Relaxed structures from a DFT study of the gas-phase ligand exchange Ti(N(CH3)2)3Cp + Al(CH3)3 → Ti(N(CH3)2)2(CH3)Cp + Al(N(CH3)2)(CH3)2

They can include metastable forms and fragments. Learned potentials proposed many of the starting structures.

A free molecule (10 C, 20 H, 2 N and 1 Ti atoms, singlet), relaxed in ωB97X-D3(BJ):
33
pbc="F F F"
Ti -0.176 0.306 0.104
C 0.35 2.346 -0.104
H 0.339 2.889 0.857
H -0.332 2.871 -0.794
H 1.371 2.411 -0.517
C 1.132 -0.037 -2.298
H 1.836 0.398 -1.573
H 0.999 0.694 -3.118
H 1.607 -0.943 -2.722
N -0.141 -0.362 -1.664
C -1.038 -0.998 -2.601
H -1.278 -0.328 -3.45
H -0.583 -1.913 -3.027
H -1.981 -1.287 -2.121
C 2.035 -1.659 0.56
H 1.852 -2.451 1.314
H 3.133 -1.528 0.485
H 1.664 -2.025 -0.408
N 1.379 -0.42 0.918
C 1.814 0.087 2.202
H 1.316 1.041 2.435
H 1.601 -0.624 3.028
H 2.904 0.283 2.204
C -1.505 -0.692 1.781
H -1.036 -1.425 2.437
C -2.118 -0.964 0.533
H -2.21 -1.948 0.073
C -2.571 0.268 -0.013
H -3.067 0.404 -0.973
C -2.216 1.298 0.883
H -2.396 2.362 0.742
C -1.553 0.705 1.99
H -1.132 1.242 2.84

The reactants' complex (1 Al, 14 C, 32 H, 3 N and 1 Ti atoms, singlet), relaxed in ωB97X-D3(BJ):
51
pbc="F F F"
Ti -0.157 -0.471 -0.823
C -1.856 -0.372 1.738
H -2.813 -0.323 1.192
H -1.601 -1.423 1.91
H -2.023 0.096 2.723
N -0.775 0.33 1.019
C -1.24 1.715 0.765
H -1.988 1.748 -0.046
H -1.689 2.14 1.674
H -0.39 2.355 0.495
C -1.408 0.169 -3.43
H -1.627 -0.743 -4.023
H -2.088 0.964 -3.792
H -0.376 0.468 -3.649
N -1.591 -0.069 -2.011
C -2.923 -0.573 -1.739
H -3.051 -0.812 -0.675
H -3.144 -1.491 -2.321
H -3.69 0.179 -2
C 2.598 0.476 -1.88
H 3.006 -0.478 -1.533
H 2.738 0.539 -2.977
H 3.198 1.278 -1.417
N 1.197 0.629 -1.534
C 0.769 1.988 -1.864
H 1.021 2.226 -2.914
H 1.28 2.726 -1.22
H -0.313 2.112 -1.745
C 0.322 -2.431 0.448
H 0.289 -2.403 1.532
C -0.757 -2.717 -0.426
H -1.78 -2.947 -0.127
C -0.284 -2.622 -1.756
H -0.874 -2.768 -2.66
C 1.082 -2.255 -1.704
H 1.721 -2.079 -2.568
C 1.457 -2.142 -0.337
H 2.431 -1.853 0.055
Al 0.726 0.558 2.401
C 1.009 -1.139 3.411
H 0.104 -1.721 3.664
H 1.739 -1.837 2.964
H 1.443 -0.833 4.381
C 2.364 1.171 1.468
H 2.215 2.033 0.795
H 2.889 0.391 0.894
H 3.067 1.509 2.252
C 0.026 1.958 3.634
H -0.977 1.769 4.058
H 0.715 1.999 4.498
H 0.011 2.975 3.204
